Calculated properties

r2SCAN gives hexagonal Zr₂CdC (P6₃/mmc) a computed band gap of 0.00 eV.

PET-OMAD-S (machine-learned potential) gives tetragonal SnPb₄S₂Te₃ (I4mm) (-0.8% (001) biaxial strain) an energy relative to the unstrained cell of 1.577 meV/atom and a mean in-plane stress, positive in tension of -1.080 GPa.